Within RPBE, a single Mo adatom on Ru(0001) with Ta in a quarter of its top layer (remark: not checked against measurements; the added element's arrangement is assumed) is found to have a hopping diffusion barrier E_hop along the lowest-barrier direction of 1.356 eV.
an isolated Cu adatom on W(110) with a 0.5 ML (2×1) overlayer of O occupying threefold hollow sites was studied in RPBE (remark: the same calculation in r2SCAN+rVV10 missed its lab check on barriers), where its hopping diffusion barrier E_hop along the lowest-barrier direction equals 0.299 eV and its activation energy for adatom hopping in the second easiest direction equals 1.646 eV.
Within r²SCAN+rVV10, a lone cobalt atom on copper (111) carrying 25% of a monolayer of sulfur (remark: not checked against measurements; the added element's arrangement is assumed) is found to have a hopping diffusion barrier E_hop along the lowest-barrier direction of 0.493 eV.
Hf_1 on Mo(110) was studied in r²SCAN+rVV10 (remark: this method missed its lab check on barriers), where its hopping diffusion barrier E_hop along the lowest-barrier direction equals 0.357 eV.